First-principles data

Task: estimate the HSE06 + spin-orbit coupling result for MgCuP (Pnma).
Answer: intrinsic Seebeck coefficient along the a axis at 300 K -806 μV K⁻¹, intrinsic Seebeck coefficient along the a axis at 600 K -420 μV K⁻¹, intrinsic Seebeck coefficient along the a axis at 900 K -280 μV K⁻¹, Sb (undoped, 300 K) 505 μV K⁻¹, Sb (undoped, 600 K) 270 μV K⁻¹ and Sb (undoped, 900 K) 187 μV K⁻¹

Task: estimate the r2SCAN+rVV10 result for β-GeS₂.
Answer: √⟨u²⟩ per Cartesian component for Ge at 0 K 0.046 Å and √⟨u²⟩ per Cartesian component for S at 0 K 0.061 Å

Task: estimate the hybrid DFT (HSE06) result for the 3d5/2 core orbital of lanthanum in pyrochlore-type La₂Zr₂O₇.
Answer: binding energy relative to the valence band maximum 826.86 eV

Q: What does r2SCAN+U give for Mo₂O₃ (R3̄c) (evaluated at temperature T = 600 K)?
A: The cubic force at classical thermal amplitudes (% of harmonic) is 22, the percent of heat-carrying phonon scattering due to four-phonon processes is 5 and the coherences' conductivity κC as a percentage of total lattice thermal conductivity is 3.